Task: estimate the HSE06 result for CsFeP2S7 [C2].
Answer: calculated band gap 2.17 eV

Task: estimate the r2SCAN+rVV10 result for Y$_{2}$Sc$_{2}$BiSb [I4mm, No. 107].
Answer: electrons per atom (filled shells, Bi 6p) 3.9, band centre from the Fermi level (filled shells, Bi 6p) -3.25 eV, electrons per atom (filled shells, Sb 5s) 1.5, band centre from the Fermi level (filled shells, Sb 5s) -10.10 eV, electrons per atom (filled shells, Sb 5p) 3.9 and band centre from the Fermi level (filled shells, Sb 5p) -3.35 eV